Computed values

Task: estimate the rev-vdW-DF2 result for the AlH3Cl* + Cu* → AlH2Cl* + CuH* step on Al/Cu-terminated θ-phase CuAl2(101) (remark: the saddle is only one stage's, and another may be higher; DFT didn't follow the whole path).
Answer: r(Al···H) of the scissile bond in the transition structure 1.60 Å, d_TS(H-Cu), forming bond 2.83 Å, imaginary frequency of the transition state (magnitude, rigid slab) 44 cm^-1, transition-state net Bader charge of the adsorbate -1.83 e and ΔZPE‡ (forward) -0.03 eV

Q: What does rev-vdW-DF2 give for AlH2Cl(a) → AlHCl(a) + H(a) on the Al-terminated (10-11) face of Ni2Al3?
A: The r(Al···H) of the scissile bond in the transition structure is 2.91 Å, the imaginary frequency of the transition state (magnitude, rigid slab) is 381 cm^-1, the transition-state net Bader charge of the adsorbate is -1.43 e and the ΔZPE‡ (forward) is -0.04 eV.

Q: What does rev-vdW-DF2 give for the reaction AlH3(N(CH3)3)* → AlH2(N(CH3)3)* + H* on Al-terminated Al3Ti(110) precovered with 3.6 N(CH3)2 per nm² (lateral cell area: 1.4 nm²) (remark: the layer rearranges into a higher form than its reference, and a lower one may exist)?
A: The r(Al···H) of the scissile bond in the transition structure is 2.20 Å, the imaginary frequency of the transition state (magnitude, rigid slab) is 489 cm^-1, the transition-state net Bader charge of the adsorbate is -1.17 e and the ΔZPE‡ (forward) is -0.05 eV.